- freestanding monolayer 2H-WSe₂ with CH at the Se site: rev-vdW-DF2 stable charge state at midgap Fermi level -1 e
- P_Se in free-standing monolayer 1T-HfSe₂: r²SCAN+rVV10 stable charge state at midgap Fermi level -1 e